Na2ThN2 [No. 164] by r²SCAN -> enthalpy of formation -0.87 eV atom⁻¹
GdPd4Ag [No. 216] by r²SCAN -> enthalpy of formation -0.54 eV atom⁻¹
VSCl2 [No. 44] by r2SCAN+U+rVV10 -> enthalpy of formation -1.02 eV atom⁻¹
D022-TiGa3 [I4/mmm] by PBE -> enthalpy of formation -0.37 eV atom⁻¹
Lu2Hf4O11 [Cm] by r²SCAN -> enthalpy of formation -3.77 eV atom⁻¹
CrV4O6 [No. 1] by HSE06 -> enthalpy of formation -2.49 eV atom⁻¹
CrMo2S4 [No. 12] by r2SCAN+rVV10 -> enthalpy of formation -0.90 eV atom⁻¹
LiFeSe2 [No. 160] by r2SCAN+rVV10 -> enthalpy of formation -0.65 eV atom⁻¹